| Compound | Method | Remark | Energy change on segregation from the lowest-energy site in bulk Ru (negative if energetically favourable) [eV] |
|---|---|---|---|
| diffusion of Cu along the (20-21)[1-210] symmetric tilt GB in hcp Ru | DFT-PBEsol | the same calculation in r2SCAN missed its lab check | -0.55 |